Simulation summary

HISS predicts that N on O's site in amorphous In-Ga-Zn oxide (In:Ga:Zn = 1:1:2) (at an O site originally bonded to Zn at 1.98 Å, In at 2.11 Å, Zn at 2.13 Å, In at 2.21 Å) (remark: a learned potential made the glass; not checked against measurements, and a related check on crystals missed; one site in one model) has a transition level below conduction band (+1/-1) of 1.32 eV and a transition level above valence band (+1/-1) of 2.01 eV.

DD-PBE0 predicts that substitutional F at the O site in amorphous InGaZnO4 (O site originally coordinated by Ga (1.83 Å) and three In (2.11, 2.18 and 2.27 Å)) (remark: a learned potential made the glass; not checked against measurements; one site in one model; includes a lasting rearrangement of the glass) has a transition level below conduction band (+1/-1) of -0.46 eV.

HISS predicts that the N-for-O substitution in amorphous Ga-Zn oxide with 5 Ga to every 1 Zn (O site, originally CN = 3 with r(O–Ga) = 1.86, 1.89, 1.98 Å) (remark: a learned potential made the glass; not checked against measurements, and a related check on crystals missed; a single hole may be bound too weakly; one site in one model; may include the glass's own relaxation) has a transition level below conduction band (+1/0) of 2.54 eV, a transition level below conduction band (0/-1) of 1.83 eV, a transition level above valence band (+1/0) of 1.84 eV and a transition level above valence band (0/-1) of 2.55 eV.

r2SCAN predicts that substitutional N at the O site in a-InGaZnO with In:Ga:Zn = 1:4:1 (O site whose first coordination shell was Zn, Zn, Ga and In at 1.96, 1.98, 2.02 and 2.17 Å, respectively) (remark: a learned potential made the glass; not checked against measurements, and a related check on crystals missed; a single hole may be bound too weakly; one site in one model; includes a lasting rearrangement of the glass) has a transition level below conduction band (+1/0) of 0.57 eV and a transition level above valence band (+1/0) of 1.21 eV.

HSE06 gives the N-for-O substitution in amorphous In-Zn oxide with 1 In to every 5 Zn (O site, d(O–Zn) = 1.93, 1.99, 2.04, 2.07 Å in the pristine structure) (remark: a learned potential made the glass; not checked against measurements, and a related check on crystals missed; the RPA puts such levels lower in energy; one site in one model) a transition level below conduction band (+1/-1) of 0.25 eV.

DD-PBE0 predicts that the N-for-O substitution in amorphous In-Ga oxide with 1 In to every 2 Ga (at the oxygen site bound to gallium at 1.81 and 1.86 Å and to indium at 2.06 Å before defect formation) (remark: a learned potential made the glass; not checked against measurements, and a related check on crystals missed; a single hole may be bound too weakly; one site in one model) has a transition level below conduction band (+1/0) of 1.72 eV, a transition level below conduction band (0/-1) of 1.11 eV, a transition level above valence band (+1/0) of 2.19 eV and a transition level above valence band (0/-1) of 2.79 eV.

DD-PBE0 predicts that hydrogen interstitial (H_i) in amorphous In-Ga oxide with In:Ga = 1:1 (structure 2, 180 atoms per cell) (remark: a learned potential made the glass; not checked against measurements) has a transition level below conduction band (+1/-1, between each charge's most stable site, counting only the hydride at -1) of -0.67 eV and a transition level below conduction band (+1/-1, between each charge's most stable site) of -0.50 eV.

HSE06 gives the F-for-O substitution in amorphous In-Zn oxide with 2 In to every 1 Zn (first shell of the O site before the defect is introduced: Zn at 1.90 Å, In at 2.05 and 2.08 Å) (remark: a learned potential made the glass; not checked against measurements; one site in one model; the ion has left its site, so it's more like an interstitial near a neutral vacancy; includes a lasting rearrangement of the glass) a transition level below conduction band (+1/-1) of -0.91 eV.

r2SCAN predicts that H interstitial in amorphous In-Ga-Zn-O (In:Ga:Zn = 2:3:1) (structure 2, 174 atoms per cell) (remark: a learned potential made the glass; not checked against measurements; the RPA puts such levels lower in energy) has a transition level below conduction band (+1/-1, between each charge's most stable site, counting only the hydride at -1) of -1.08 eV and a transition level below conduction band (+1/-1, between each charge's most stable site) of -0.88 eV.

HSE06 (relaxed in HSE06) gives an interstitial O2 molecule in amorphous In2O3 (at a site beside a void where it rests at charge 0 as a triplet O2 molecule, with O bonded to no metal, and O bonded to no metal) (remark: a learned potential made the glass; not checked against measurements, and a related check on crystals missed; one site in one model) a transition level below conduction band (0/-1) of 0.36 eV.

DD-PBE0 predicts that substitutional Cl at the O site in amorphous Ga2O3 (O site, originally CN = 3 with r(O–Ga) = 1.90, 1.90, 1.98 Å) (remark: a learned potential made the glass; not checked against measurements; one site in one model) has a transition level below conduction band (+1/-1) of 0.29 eV.

HSE06 (relaxed in HSE06) gives oxygen interstitial (O_i) in amorphous In-Zn oxide with In:Zn = 5:1 (at a site where it rests at charge 0 as a peroxide ion, with O bonded to In at 2.31 Å, In at 2.36 Å, In at 2.42 Å, and O bonded to Zn at 2.06 Å, In at 2.20 Å, In at 2.39 Å) (remark: a learned potential made the glass; not checked against measurements, and a related check on crystals missed; the RPA puts such levels lower in energy; one site in one model) a transition level below conduction band (0/-2) of 0.35 eV.

r2SCAN predicts that an interstitial O2 molecule in amorphous In-Ga-Zn oxide (In:Ga:Zn = 10:1:1) (at a site beside a void where it rests at charge 0 as a triplet O2 molecule, with O bonded to Zn at 2.32 Å, and O bonded to no metal) (remark: a learned potential made the glass; not checked against measurements, and a related check on crystals missed; one site in one model) has a transition level below conduction band (0/-1) of 0.19 eV.

r2SCAN+rVV10 predicts that the C_B–H_ad complex in free-standing monolayer h-BN (remark: the conduction band edge is a weakly bound state; such values missed their lab check) has a transition level below conduction band (0/-1) of -0.56 eV.

HSE06 (relaxed in HSE06) gives interstitial O in amorphous In-Ga-Zn oxide (In:Ga:Zn = 5:1:3) (at a site where it rests at charge 0 as a peroxide ion, with O bonded to Zn at 2.03 Å, In at 2.18 Å, In at 2.65 Å, and O bonded to In at 2.10 Å, In at 2.16 Å) (remark: a learned potential made the glass; not checked against measurements, and a related check on crystals missed; one site in one model) a transition level below conduction band (0/-1) of 0.47 eV, a transition level below conduction band (-1/-2) of 0.90 eV, a transition level above valence band (0/-2) of 1.63 eV, a transition level above valence band (0/-1) of 1.85 eV and a transition level above valence band (-1/-2) of 1.42 eV.

r2SCAN predicts that F on O's site in amorphous In-Ga-Zn oxide (In:Ga:Zn = 5:1:6) (at an O site originally bonded to Zn at 2.02 Å, In at 2.14 Å, Zn at 2.24 Å, In at 2.36 Å) (remark: a learned potential made the glass; not checked against measurements; one site in one model; the ion has left its site, so it's more like an interstitial near a neutral vacancy; in a larger cell the conduction band may take its electrons) has a transition level below conduction band (+1/-1) of -0.94 eV.